HSE gives a nearest-neighbor C_O–C_O pair in α-quartz O2Si (charge -1, spin 1/2, about C1 symmetry, nucleus: O with 2 Si at 1.60 to 1.64 Å, 2.86 Å from the atom with the most spin) a PAW-sphere p spin population of the atom of 0.007 electrons.